According to MACE-MPA-0 (machine-learned potential), Zn$_{3}$In$_{2}$Se$_{6}$ [R3] has a wavenumber of the lowest-lying optical phonon at the Brillouin zone centre (negative if imaginary) of 43.64 1/cm. According to rVV10, C$_{8}$H$_{7}$BrO$_{2}$ [P$\bar{1}$] (at a pressure of 2 GPa) (remark: doubtful: the cell isn't fully relaxed) has a wavenumber of the lowest-lying optical phonon at the Brillouin zone centre (negative if imaginary) of 52.97 1/cm. According to GFN1-xTB (tight binding), In$_{3}$Al$_{2}$P$_{4}$As [R3m] has a wavenumber of the lowest-lying optical phonon at the Brillouin zone centre (negative if imaginary) of 21.76 1/cm. At the MACE-MPA-0 (machine-learned potential) level, Ga4Al2NSb5 [Pm] shows a wavenumber of the lowest-lying optical phonon at the Brillouin zone centre (negative if imaginary) of -113.9 1/cm. According to DFT (PBEsol), Mo$_{8}$Ru [I4/mmm] has a wavenumber of the lowest-lying optical phonon at the Brillouin zone centre (negative if imaginary) of 122.2 1/cm. At the PET-OMat-S (machine-learned potential) level, SrLi$_{2}$Ag [Cmcm] shows a wavenumber of the lowest-lying optical phonon at the Brillouin zone centre (negative if imaginary) of 42.41 1/cm. According to DFT (PBEsol), Zr2V2C3N [R-3m] has a wavenumber of the lowest-lying optical phonon at the Brillouin zone centre (negative if imaginary) of 129.8 1/cm. According to EAM (force field), Co$_{4}$Pt$_{4}$Ni [I4/mmm] has a wavenumber of the lowest-lying optical phonon at the Brillouin zone centre (negative if imaginary) of 84.06 1/cm. According to MACE-MPA-0 (machine-learned potential), Nb$_{2}$WMo$_{5}$ [Imm2] has a wavenumber of the lowest-lying optical phonon at the Brillouin zone centre (negative if imaginary) of 97.67 1/cm. According to DFT (PBEsol), CsFe2Bi2 [I4/mmm] has a wavenumber of the lowest-lying optical phonon at the Brillouin zone centre (negative if imaginary) of 50.25 1/cm. According to PET-OMat-S (machine-learned potential), NiGe$_{2}$ [C2/m] has a wavenumber of the lowest-lying optical phonon at the Brillouin zone centre (negative if imaginary) of 106.6 1/cm. According to DFT (PBEsol), Li$_{2}$GeF$_{6}$ [P321] has a wavenumber of the lowest-lying optical phonon at the Brillouin zone centre (negative if imaginary) of 74.62 1/cm, an average high-frequency dielectric constant of 2.125, a mean long-wavelength refractive index of 1.458 and a refractive index difference n$_{e}$ − n$_{o}$ of -0.015.